* InGa3NP2As in Pmm2, under biaxial strain of -3% in the (001) plane: CAM-B3LYP calculated lowest direct band-gap energy E_dir 3.206 eV
* K4GaBr5 in I4: r2SCAN0 calculated lowest direct band-gap energy E_dir 5.282 eV
* Cu2InScO4 in P2/m, on the lattice of Cu2InAlO4: DD-r2SCANH calculated lowest direct band-gap energy E_dir 3.531 eV
* Ni6Ga4AlSn in I4/mmm: vdW-DF2 N(E) within ~0.4 eV of EF 0.386 states/eV per atom
* HgTl2Cl2 in I4/mmm: DFT (PBEsol) average electron effective mass 0.32 m_0
* CoMnCr4Se8 in F-43m: MACE-MPA-0 (machine-learned potential) (remark: not the ground state) G_VRH 22.72 GPa, Hill Young's modulus EH 61.02 GPa, single-crystal elastic constant C11 89.24 GPa, single-crystal elastic constant C12 52.33 GPa, single-crystal elastic constant C44 26.11 GPa, Poisson's ratio (Hill) 0.343
* LuTaO4 in I4_1/a: DFT-LDA (remark: doubtful: it includes the strain energy of another functional's geometry) heat of formation -3.60 eV per atom
* Mg6IrRh2Cu3 in C2/m, at p = 6 GPa: r2SCAN+SOC calculated E_gap 0.00 eV
* KLi2Sb in Amm2: DFT-LDA atomic volume 27.1 Å3/atom
* Ba3TiS4O in R3m: DFT (PBEsol) (remark: doubtful) harmonic average of the effective mass of holes over crystal directions 1.290 m_0
* CsZnInBr2Cl4 in C2: PET-OMAD-S (machine-learned potential) transverse elastic wave velocity in the polycrystal 1.234 km/s, elastic Debye temperature θD 129.8 K
* Ti3AlC in Pm-3m: optB88-vdW atomic volume 14.5 Å3/atom
* BaCuSi in P6_3/mmc: r2SCAN+SOC atomic volume 25.2 Å3/atom
* LiSO3F in C2/m, under biaxial strain of -0.75% in the (001) plane: DD-RSH-CAM calculated E_gap 12.07 eV
* ordered HgSe0.5Te0.5 in R3m, under biaxial strain of +1.5% in the (11-20) plane: HISS energy relative to the unstrained structure 3.620 meV atom⁻¹, average in-plane normal stress (+ tensile, − compressive) 1.258 GPa
* RbPbSbCl6 in P312: r2SCAN meta-GGA calculated E_gap 3.31 eV